DFT results

With PBE+TS, we obtain for orthorhombic mercury(II) bromide iodide (space group No. 36) (scheme: TS, parts: molecules) a volume in PBE+TS of 38.82 Å³ per atom and a lattice energy in PBE+TS of 69.5 kJ/mol.